formula; space group; observed; theory; E_form [eV/atom]
Li2ZnSiSe4; Pmn21; -; r2SCAN+rVV10; -1.0
antifluorite K2Se; -; formation enthalpy = -372.6 kJ/mol; DFT-HSE06; -1.2
ZnGeO3; Pbam; -; r2SCAN+rVV10; -1.7
La2YTaO5Se2; Cmcm; -; DFT-r2SCAN; -3.2
Fe6Ge2N; I4/mmm; -; DFT-r2SCAN; 0.0
Ag7Mn6PoF42; P-1; -; r2SCAN+U; -2.1
CsCa3Pt; P21/c; -; DFT-r2SCAN; -0.4
Na2Mo3S4; P-1; -; DFT-r2SCAN; -1.0
Zr30In5BBi18; P-31m; -; DFT-r2SCAN; -0.5
LaBiOS2; P21/m; -; r2SCAN+D4; -2.0
CaPdF4; I4/mcm; -; DFT-r2SCAN; -2.8
ordered NiGe0.4Si0.6; P21/c; -; DFT-r2SCAN; -0.4
BaMgSn; P4/nmm; -; DFT-r2SCAN; -0.7
Hf(CO3)2; P21/c; -; DFT-r2SCAN; -2.2
LiLa7Ta7IO32; P1; -; r2SCANh; -3.2
MoB2; R-3m; MoB2 (phase not stated): formation enthalpy = -23 kcal/mol (298 K); DFT-r2SCAN; -0.3